Computed values

When SnGe2Si2 [Cm] is calculated with r2SCAN meta-GGA, the formation energy is 0.1 eV per atom.
We ran SOGGA on Sc2ZnAl [Cmmm] and found that its V/N is 18 Å3/atom.
When orthorhombic SrCaMg$_{4}$Al$_{2}$Sn$_{2}$ [Amm2] is calculated with r2SCAN meta-GGA, the V/N is 26 Å3/atom.
When orthorhombic La$_{2}$Pd$_{2}$ZnHgGa$_{4}$ [C222] is calculated with DFT-LDA (remark: doubtful: it includes the strain energy of another functional's geometry), the ΔH$_{mix}$ relative to LaPdZnGa$_{2}$ (I$\bar{4}$m2) and LaPdHgGa$_{2}$ (I$\bar{4}$m2) is -5.078 meV per atom.
When rhombohedral PdNiSi$_{4}$ [R$\bar{3}$m] is calculated with r2SCAN meta-GGA, the V/N is 15 Å3/atom.
When orthorhombic TiNb$_{2}$TaC$_{4}$ [Pmm2] is calculated with r2SCAN meta-GGA, the λ is 0.773 and the electron mean free path at room temperature is 3.958 nm.
We ran r2SCAN meta-GGA on monoclinic Pb$_{2}$Ge$_{3}$ [C2/m] and found that its average distance from the Pb site to its 4 nearest neighbors is 2.825 Å.
When orthorhombic BaSrSc$_{4}$In$_{2}$Ga$_{2}$ [Amm2] is calculated with PET-OMat-S (machine-learned potential), the formation energy is -0.3 eV per atom.